First-principles data

## tetragonal La1 Os2 Si2 in I4/mmm, no. 139
r2SCAN + Boltzmann transport results
remark: this method missed its lab check
phonon-limited resistivity at 295 K (along a): 27.0 μΩ cm
phonon-limited resistivity at 295 K (along c): 11.2 μΩ cm
phonon-limited resistivity at 295 K (averaged over directions): 18.4 μΩ cm

## B2 MgAg in Pm-3m
PBEsol + Boltzmann transport results
remark: the same calculation in r2SCAN missed its lab check
phonon-limited resistivity at 295 K: 3.68 μΩ cm
phonon-limited resistivity at 373 K: 4.72 μΩ cm
phonon-limited resistivity at 673 K: 8.64 μΩ cm

## L12 NbRu3
r2SCAN + Boltzmann transport with electron-phonon scattering results
remark: this method missed its lab check
phonon-limited resistivity at 295 K: 12.8 μΩ cm
electron mean free path at 295 K, as ρλ over the phonon-limited resistivity: 3.79 nm

## rhombohedral Al5 Mo1 in R-3c, no. 167
r2SCAN + SOC + Boltzmann transport results
remark: the same calculation in r2SCAN missed its lab check
phonon-limited resistivity at 295 K (along a): 20.1 μΩ cm
phonon-limited resistivity at 295 K (along c): 20.0 μΩ cm
phonon-limited resistivity at 295 K (averaged over directions): 20.1 μΩ cm

## D022 vanadium trialuminide in I4/mmm, no. 139, Al3Ti-type structure
PBEsol + Boltzmann transport results
remark: the same calculation in r2SCAN missed its lab check
phonon-limited resistivity at 295 K (along a): 36.1 μΩ cm
phonon-limited resistivity at 295 K (along c): 25.2 μΩ cm
phonon-limited resistivity at 295 K (averaged over directions): 31.6 μΩ cm

## CsCl-type ScIr
RPBE + Boltzmann transport with electron-phonon scattering results
remark: the same calculation in r2SCAN missed its lab check; may not be converged
phonon-limited resistivity at 295 K: 3.39 μΩ cm
electron mean free path at 295 K, as ρλ over the phonon-limited resistivity: 76.6 nm

## orthorhombic Nb1 Pd2 in Immm, no. 71, lattice parameters a < b < c
PBEsol + Boltzmann transport with electron-phonon scattering results
remark: the same calculation in r2SCAN missed its lab check
phonon-limited resistivity at 295 K (along a): 8.50 μΩ cm
phonon-limited resistivity at 295 K (along b): 9.46 μΩ cm
phonon-limited resistivity at 295 K (along c): 19.3 μΩ cm
phonon-limited resistivity at 295 K (from the conductivity's mean over directions): 10.9 μΩ cm
electron mean free path at 295 K, as ρλ over the phonon-limited resistivity: 7.71 nm

## cubic Ag2 Ge1 Li1 in Fm-3m, no. 225
r2SCAN + Boltzmann transport with electron-phonon scattering results
remark: this method missed its lab check; the phonons aren't converged
phonon-limited resistivity at 295 K: 13.3 μΩ cm
electron mean free path at 295 K, as ρλ over the phonon-limited resistivity: 8.86 nm

## antiperovskite Sc3SnC
r2SCAN + Boltzmann transport with electron-phonon scattering results
remark: this method missed its lab check
phonon-limited resistivity at 295 K: 25.3 μΩ cm
electron mean free path at 295 K, as ρλ over the phonon-limited resistivity: 7.82 nm

## C15 TiCr2
r2SCAN + Boltzmann transport results
remark: this method missed its lab check
phonon-limited resistivity at 295 K: 14.0 μΩ cm
phonon-limited resistivity at 373 K: 18.6 μΩ cm
phonon-limited resistivity at 673 K: 36.3 μΩ cm

## rock-salt NbC in Fm-3m
PBEsol + Boltzmann transport with electron-phonon scattering results
remark: the same calculation in r2SCAN missed its lab check
phonon-limited resistivity at 295 K: 17.9 μΩ cm
electron mean free path at 295 K, as ρλ over the phonon-limited resistivity: 3.96 nm

## tetragonal Au2 Y1 in I4/mmm, no. 139
RPBE + Boltzmann transport with electron-phonon scattering results
remark: the same calculation in r2SCAN missed its lab check
phonon-limited resistivity at 295 K (along a): 13.2 μΩ cm
phonon-limited resistivity at 295 K (along c): 9.51 μΩ cm
phonon-limited resistivity at 295 K (from the conductivity's mean over directions): 11.7 μΩ cm
electron mean free path at 295 K, as ρλ over the phonon-limited resistivity: 13.7 nm

## B2 IrAl in Pm-3m
RPBE + Boltzmann transport results
remark: the same calculation in r2SCAN missed its lab check
phonon-limited resistivity at 295 K: 3.63 μΩ cm
phonon-limited resistivity at 373 K: 4.76 μΩ cm
phonon-limited resistivity at 673 K: 8.66 μΩ cm

## cubic Ni1 Sb1 Zn1 in F-43m, no. 216
r2SCAN + Boltzmann transport with electron-phonon scattering results
remark: this method missed its lab check
phonon-limited resistivity at 295 K: 7.70 μΩ cm
electron mean free path at 295 K, as ρλ over the phonon-limited resistivity: 12.8 nm

## Cu3Ti-type Cu3Sn, with lattice parameters ordered a < b
r2SCAN + Boltzmann transport results
remark: this method missed its lab check
phonon-limited resistivity at 295 K (along a): 5.39 μΩ cm
phonon-limited resistivity at 295 K (along b): 6.17 μΩ cm
phonon-limited resistivity at 295 K (along c): 6.88 μΩ cm
phonon-limited resistivity at 295 K (averaged over directions): 6.09 μΩ cm

## body-centered tetragonal indium metal
r2SCAN + SOC + Boltzmann transport results
phonon-limited resistivity at 295 K (along a): 10.3 μΩ cm
phonon-limited resistivity at 295 K (along c): 11.1 μΩ cm
phonon-limited resistivity at 295 K (averaged over directions): 10.5 μΩ cm

## 9R Li in R-3m
r2SCAN + Boltzmann transport results
phonon-limited resistivity at 295 K (along a): 9.33 μΩ cm
phonon-limited resistivity at 295 K (along c): 8.80 μΩ cm
phonon-limited resistivity at 295 K (averaged over directions): 9.15 μΩ cm

## AlB2-type lutetium diboride
PBEsol + Boltzmann transport with electron-phonon scattering results
remark: the same calculation in r2SCAN missed its lab check
phonon-limited resistivity at 295 K (along a): 8.73 μΩ cm
phonon-limited resistivity at 295 K (along c): 9.85 μΩ cm
phonon-limited resistivity at 295 K (from the conductivity's mean over directions): 9.08 μΩ cm
electron mean free path at 295 K, as ρλ over the phonon-limited resistivity: 11.1 nm

## orthorhombic Ge2 Lu1 in Cmcm, no. 63
r2SCAN + Boltzmann transport results
remark: this method missed its lab check
phonon-limited resistivity at 295 K (along a): 22.1 μΩ cm
phonon-limited resistivity at 295 K (along b): 46.1 μΩ cm
phonon-limited resistivity at 295 K (along c): 16.5 μΩ cm
phonon-limited resistivity at 295 K (averaged over directions): 23.5 μΩ cm

## alpha-MoSi2 in I4/mmm
r2SCAN + Boltzmann transport with electron-phonon scattering results
remark: this method missed its lab check
phonon-limited resistivity at 295 K (along a): 18.1 μΩ cm
phonon-limited resistivity at 295 K (along c): 12.2 μΩ cm
phonon-limited resistivity at 295 K (from the conductivity's mean over directions): 15.6 μΩ cm
electron mean free path at 295 K, as ρλ over the phonon-limited resistivity: 37.4 nm

## cubic In1 Li2 Mg1 in Fm-3m, no. 225
r2SCAN + SOC + Boltzmann transport results
remark: the same calculation in r2SCAN missed its lab check
phonon-limited resistivity at 295 K: 9.03 μΩ cm
phonon-limited resistivity at 373 K: 11.7 μΩ cm
phonon-limited resistivity at 673 K: 21.9 μΩ cm

## LiRh2Ge in Fm-3m
PBEsol + Boltzmann transport with electron-phonon scattering results
remark: the same calculation in r2SCAN missed its lab check
phonon-limited resistivity at 295 K: 3.36 μΩ cm
electron mean free path at 295 K, as ρλ over the phonon-limited resistivity: 32.5 nm

## β-PdZn in P4/mmm, no. 123
r2SCAN + Boltzmann transport with electron-phonon scattering results
remark: this method missed its lab check
phonon-limited resistivity at 295 K (along a): 4.93 μΩ cm
phonon-limited resistivity at 295 K (along c): 2.63 μΩ cm
phonon-limited resistivity at 295 K (from the conductivity's mean over directions): 3.81 μΩ cm
electron mean free path at 295 K, as ρλ over the phonon-limited resistivity: 29.0 nm

## TiAl3-type NbGa3
PBEsol + Boltzmann transport with electron-phonon scattering results
remark: the same calculation in r2SCAN missed its lab check
phonon-limited resistivity at 295 K (along a): 23.8 μΩ cm
phonon-limited resistivity at 295 K (along c): 23.3 μΩ cm
phonon-limited resistivity at 295 K (from the conductivity's mean over directions): 23.7 μΩ cm
electron mean free path at 295 K, as ρλ over the phonon-limited resistivity: 19.8 nm